Formula; Case; Functional; Remark; Result
non-crystalline HfO₂ with 6.7 surface OH groups per square nanometer; AsH3 adsorbed, 1.19 nm² cell; transition-state theory on rev-vdW-DF2//r2SCAN+rVV10; "not checked against measurements; one patch of a glass that a learned potential made"; "Arrhenius activation energy of molecular desorption (250 °C) 0.31 eV; log10 of the rate constant of molecular desorption in s⁻¹ (150 °C) 11.0; log10 of the rate constant of molecular desorption in s⁻¹ (250 °C) 11.7; log10 of the rate constant of molecular desorption in s⁻¹ (350 °C) 12.2; log10 of the rate constant of molecular desorption in s⁻¹ (450 °C) 12.5"
clean Mo(110) surface; "Mo(CO)6 adsorbed on a full inhibitor layer of CF3COOH (bound by CF3COOH → C2OF3* + O* + ½ H2; 3.9 per nm²), less one molecule per cell,, 1.54 nm² cell"; transition-state theory on r2SCAN+rVV10; "not checked against measurements; with estimated vibrations"; "Arrhenius activation energy of molecular desorption (250 °C) 0.72 eV; log10 of the prefactor of molecular desorption in s⁻¹ (250 °C) 16.4; log10 of the rate constant of molecular desorption in s⁻¹ (150 °C) 7.8; log10 of the rate constant of molecular desorption in s⁻¹ (250 °C) 9.5; log10 of the rate constant of molecular desorption in s⁻¹ (350 °C) 10.6"